Formula & Symmetry & System & Functional & Result \\
\hline
hcp cadmium & - & - & r2SCAN & density of states N(E) averaged over approximately E$_F$ ± 0.2 eV 0.202 states/eV per atom; average v$_F$ 15.11 10⁵ m/s \\
Nb2WMoS6Se2 & - & sheet, +0.75% biaxial strain in its plane & LDA & density of states N(E) averaged over approximately E$_F$ ± 0.2 eV 0.507 states/eV per atom \\
TiPt$_3$Si$_4$ & Pm & at 1.5 GPa & PBE & density of states N(E) averaged over approximately E$_F$ ± 0.2 eV 0.569 states/eV per atom \\
Ti$_3$Bi & P6$_3$/mmc & - & PW91+SOC & density of states N(E) averaged over approximately E$_F$ ± 0.2 eV 1.584 states/eV per atom \\
Pd3Ge & Fm-3m & at 15 GPa & WC & density of states N(E) averaged over approximately E$_F$ ± 0.2 eV 0.444 states/eV per atom; average v$_F$ 7.488 10⁵ m/s \\
ZrCo3B2 & P6/mmm & - & PBE & density of states N(E) averaged over approximately E$_F$ ± 0.2 eV 0.522 states/eV per atom \\
copper indium oxide (CuInO$_2$) & P3m1 & at 4 GPa & r2SCAN & density of states N(E) averaged over approximately E$_F$ ± 0.2 eV 0.405 states/eV per atom; average v$_F$ 1.951 10⁵ m/s \\
3R-niobium disulfide & R3m & +2.25% shear strain between [0001] and [11-20] & vdW-DF-cx & density of states N(E) averaged over approximately E$_F$ ± 0.2 eV 0.862 states/eV per atom; average v$_F$ 2.515 10⁵ m/s \\